## SrAuIn in Pnma
r2SCAN results
Au quadrupolar coupling magnitude: 312 MHz
highest-frequency Au NQR line: 156 MHz

## amorphous As19Se47Te34
r2SCAN+rVV10 results
formation energy: 0.040 eV per atom

## HfPt2Au in Pmmn, No. 59
r2SCAN results
electric field gradient asymmetry η at the hafnium nucleus: 0.17
principal component of the electric field gradient at the platinum site: -6.20 ×10²¹ V/m²
electric field gradient asymmetry η at the platinum nucleus: 0.03

## SbSe9 glass
r2SCAN results
static dielectric constant ε0: 9.746

## Mn2FeO4 in C2/c, No. 15
HSE06 results
calculated minimum direct energy gap: 2.24 eV

## ZrFe2Pd8 in C2/m
r2SCAN with spin–orbit coupling results
orbital moment μL of Fe for b-axis magnetisation: 0.058 Bohr magnetons
Zr orbital moment for magnetization along [0.36 0 1]: -0.004 Bohr magnetons
Fe orbital moment for magnetization along [0.36 0 1]: 0.064 Bohr magnetons

## Gd2S3-type scandia, mobile holes (h⁺)
HSE06 with spin–orbit coupling results
maximum power factor divided by relaxation time at 900 K: 46 ×10¹⁰ W/(m K² s)

## Sr8ZnSn2 in C2/m, No. 12, Mössbauer hyperfine parameters of 119Sn
r2SCAN results
quadrupole splitting ΔEQ of Sn: 0.45 mm/s
principal component of the electric field gradient at the tin site: 4.77 ×10²¹ V/m²